Calculated properties

harmonic transition-state theory on optB88-vdW//rev-vdW-DF2 run on MoO2I2(ads) → MoOI2(ads) + O(ads) on the Mo(110) surface (remark: the same calculation in rev-vdW-DF2 missed its lab check on barriers; it probably has a faster way to split) finished: log10 k_f(200 °C) in s⁻¹ = 8.7, log10 k_f(300 °C) in s⁻¹ = 9.4, log10 k_f(400 °C) in s⁻¹ = 10.0, lg(k_rev/s⁻¹) at 300 °C, site-normalised, unit coverages = 6.3, log10 of the reactive sticking coefficient at 300 °C = 0.0
harmonic transition-state theory on optB88-vdW//rev-vdW-DF2 run on Ru(CH3)F4* + H* → RuF4* + CH4* on Ru(0001) (remark: the same calculation in rev-vdW-DF2 missed its lab check on barriers) finished: log10 of the forward rate coefficient in s⁻¹ per surface site at 200 °C, for unit coverages of the reactants = -0.7, log10 of the forward rate coefficient in s⁻¹ per surface site at 300 °C, for unit coverages of the reactants = 1.8, log10 of the forward rate coefficient in s⁻¹ per surface site at 400 °C, for unit coverages of the reactants = 3.6, lg(k_rev/s⁻¹) at 300 °C, site-normalised, unit coverages = -2.0